DFT results

formula  symmetry  method  remark  result
zinc silicon nitride  No. 122  DFT (LDA)  -  elastic constant C13 174.1 GPa; elastic constant C33 320.4 GPa; elastic constant C44 179.8 GPa; Poisson's ratio (Hill average) 0.259; longitudinal speed of sound in a polycrystal 8.806 km/s; transverse speed of sound in a polycrystal 5.022 km/s
AsB5N4  No. 82  DFT-PBEsol  -  elastic constant C13 149.2 GPa; elastic constant C33 587.1 GPa; elastic constant C44 316.2 GPa; Poisson's ratio (Hill average) 0.146; Vickers hardness (empirical estimate) 40.97 GPa; longitudinal speed of sound in a polycrystal 12.40 km/s
BCaCu  No. 187  N12  doubtful: it relaxed to a cell whose proportions differ from the given one's by over 8%  elastic constant C13 69.46 GPa; elastic constant C33 69.48 GPa; elastic constant C44 45.52 GPa; Drude plasma energy (mean over directions) 6.660 eV; Drude plasma energy (in the basal plane) 7.153 eV; Drude plasma energy (along c) 5.543 eV
In2N5Sc2Y  No. 166  DFT-PBEsol  -  elastic constant C13 99.83 GPa; elastic constant C33 347.4 GPa; elastic constant C44 86.27 GPa; Poisson's ratio (Hill average) 0.263; longitudinal speed of sound in a polycrystal 7.175 km/s; transverse speed of sound in a polycrystal 4.069 km/s
Ga3BP4  P-4m2  DFT-PBEsol  -  elastic constant C13 67.58 GPa; elastic constant C33 174.2 GPa; elastic constant C44 76.69 GPa; Poisson's ratio (Hill average) 0.238; Vickers hardness (empirical estimate) 9.528 GPa; longitudinal speed of sound in a polycrystal 6.751 km/s
Ag2CoO2S2Sr2  No. 139  DFT-PBEsol  -  elastic constant C13 63.04 GPa; elastic constant C33 78.97 GPa; elastic constant C44 37.39 GPa; largest spin moment on one atom 1.914 μB; Poisson's ratio (Hill average) 0.308; longitudinal speed of sound in a polycrystal 4.638 km/s
GeZn2Zr  No. 123  DFT-PBEsol  -  elastic constant C13 73.58 GPa; elastic constant C33 163.4 GPa; elastic constant C44 66.26 GPa; Drude plasma energy (mean over directions) 6.093 eV; Drude plasma energy (in the basal plane) 6.234 eV; Drude plasma energy (along c) 5.801 eV
BaPdTe2  I-4m2  DFT-PBEsol  -  elastic constant C13 43.52 GPa; elastic constant C33 77.45 GPa; elastic constant C44 20.79 GPa; Drude plasma energy (mean over directions) 2.927 eV; Drude plasma energy (in the basal plane) 3.033 eV; Drude plasma energy (along c) 2.703 eV